DFT results

formula, case, theory, remark, result
alpha-GeSe, Mo_Ge defect, DFT-HSE06, this charge state isn't settled, "nearest-neighbor Mo-Ge distance (charge state -2) 2.45 Å; Mo off-site displacement, q = -2 0.92 Å"
Ge, Mo_Ge defect, DFT-r2SCAN, this charge state isn't settled, "nearest-neighbor Mo-Ge distance (charge state -1) 2.44 Å; Mo off-site displacement, q = -1 0.10 Å"